According to DFT-PBE, a 2D slab of ordered Hf0.5Zr0.5NBr (uniaxial ΔL/L0 = +6% along the in-plane direction orthogonal to a shortest lattice vector) (remark: doubtful) has an electron affinity of 4.4 eV.
At the DFT-r2SCAN level, a 2D slab of ordered W0.25Mo0.75S2 (uniaxially strained by +4.5% along a shortest lattice vector, transverse dimensions unchanged) shows an electron affinity of 4.7 eV.
According to DFT-PBE, a 2D slab of ordered Sb2Se1.5Te1.5 (uniaxially strained by +2.25% along a shortest lattice vector, transverse dimensions unchanged) has an electron affinity of 4.8 eV.
At the DFT-PBEsol level, a 2D slab of Bi3SbSe6 shows an electron affinity of 5.1 eV.